Simulation summary

chalcopyrite MgSnSb2, Al atom occupying a Sn lattice site / a hydrogen-like model (on r2SCAN+rVV10's band mass) (remark: a hydrogen-like estimate) / defect's deepest level, from the nearer band edge: 0.02 eV / Al's acceptor level above the valence-band top: 0.02 eV